Calculated properties

Zr2TeS (Pmc21) by DFT (r2SCAN) (remark: doubtful: the cell and its end members may not have kept one structure) → energy of mixing from ZrTe and ZrS in the Pnma structure 120.2 meV/atom